crystal & space group & functional & real permittivity ε′ at 633 nm & imaginary permittivity ε″ at 633 nm \\
\hline
SrIr$_6$SiAs$_3$ & P$\bar{6}$m2 & r2SCAN & 13 & 18 \\
La$_2$ScAg & Imm2 & r2SCAN & -8.2 & 19 \\